ordered Cs0.25K0.75Br (Im-3m, no. 229), chlorine atom occupying a bromine lattice site, substitution level 1/16 by PBE => unit cell dimension a 8.269 Å, mean dopant–neighbour distance over the 8 closest atoms 3.532 Å, relative change in volume per atom -0.816 %
ordered Hf0.75Zr0.25Se2 (P2/m, no. 10), free-standing 2D crystal, 2 layers thick by HSE06@PBE => VBM depth below vacuum 5.87 eV
C3GeSi6 (Cm, no. 8), gallium atom occupying a carbon lattice site (site 1 of 3), substitution level 1/9 by r²SCAN+SOC => near-Fermi-level density of states (DOS, window half-width ≈ 0.4 eV) 0.129 states/eV per atom
Ag (0001) surface (R-3m, no. 166), slab thickness = 14.6 Å by PBE => workfunction 4.41 eV [experiment: Ag (Fm-3m): work function 4.3 eV (bulk)]
As2O3 (Fdd2, no. 43) by r²SCAN+D3(BJ) (remark: doubtful) => lattice parameter b 17.70 Å
YB2C2 (P4/mbm), neutral B vacancy, 40-atom cell by r2SCAN => near-Fermi-level density of states (DOS, window half-width ≈ 0.4 eV) 0.130 states/eV per atom
bcc Fe (0 0 1) surface, slab thickness = 11.3 Å by r2SCAN => workfunction 3.76 eV [experiment: work function 4.68 eV (bcc, single crystal, (001) face)]
trigonal Te (10-11) surface (P3221, no. 154), slab thickness = 11.6 Å by PBE (remark: doubtful: it includes the strain energy of another functional's geometry) => E_surf 0.24 J/m²
tetragonal perovskite HfO3Sr by rSCAN => average volume per atom 13.5 Å³ per atom
Ta-Nb-W-Mo compound Ta2NbWMo2 (Cmm2, no. 35), (0 1 0) surface, slab thickness = 6.9 Å by PBEsol => average nearest-neighbor distance 2.723 Å, distance between the top and bottom atomic planes of the slab 4.618 Å, shortest interatomic distance d_min 2.688 Å
Cu-Ni-Sn compound Cu2NiSn (Cmcm, no. 63) by r2SCAN => near-Fermi-level density of states (DOS, window half-width ≈ 0.2 eV) 0.441 states/eV per atom
rutile NiF2 (P42/mnm), neutral H interstitial, 24-atom cell by PBEsol (remark: doubtful) => total spin moment m_s of the cell 0.432 Bohr magnetons, largest single-site spin moment (m_max) 1.561 Bohr magnetons
V2HfTa2C5 (vanadium hafnium tantalum carbide) (Immm, no. 71), (0 1 0) surface, slab thickness = 4.4 Å by PBEsol => near-Fermi-level density of states (DOS, window half-width ≈ 0.2 eV) 0.369 states/eV per atom
BiSbTe3 (R3m), sheet, 2 layers by PBE+rVV10L (remark: doubtful) => VBM depth below vacuum 4.87 eV
GeSc2Se2Te2 (Imm2) by PBEsol => unit cell dimension a 5.602 Å, lattice parameter b 5.690 Å, unit cell dimension c 11.14 Å, ρ_calc 5.385 g/cc, average nearest-neighbor distance 2.693 Å, shortest interatomic distance d_min 2.605 Å
AsInS4 (P2/m, no. 10) by PBE+D3(BJ) => unit cell dimension a 5.568 Å, lattice parameter b 3.529 Å, unit cell dimension c 6.249 Å, ρ_calc 4.302 g/cc, average nearest-neighbor distance 2.459 Å, angle between the a and c axes of the conventional cell 91.84 deg